Calculated properties

HSE06-D3(BJ)//r²SCAN+rVV10 run on amorphous SiO2 with 4.1 OH per nm², reaction O-H* + O-Fe(C5H5)* → (O)2Fe* + CpH (later ligand exchange; following O-H* + FeCp2 → O-Fe(C5H5)* + CpH; the grafted Fe is bonded to one O and one OH of the surface), 1.45 nm² cell (remark: r2SCAN+rVV10 missed its lab check on barriers; a spin crossing wasn't calculated; a structure isn't fully relaxed; may be largely strain; one patch of a glass that a learned potential made; the path was followed in a higher electronic state) finished: reverse barrier (from the adsorbed products) = 2.43 eV